DFT results

crystal  space group  case  method  result
Mg₂Pt₁₀As₃P  C2  -  PBEsol  density of states N(E) averaged over approximately EF ± 0.4 eV 0.437 states/eV per atom
Co₂Cu₃NiAl₆  Pm  +3% uniaxial strain along [001]  PBEsol  density of states N(E) averaged over approximately EF ± 0.4 eV 0.385 states/eV per atom; E_strain 6.490 meV atom⁻¹; tension-positive uniaxial stress 5.959 GPa
Co2Pt  C2/m  no spin  LDA  density of states N(E) averaged over approximately EF ± 0.4 eV 2.167 states/eV per atom
Mg₃MoN₃  Cmcm  -  r2SCAN  density of states N(E) averaged over approximately EF ± 0.4 eV 0.087 states/eV per atom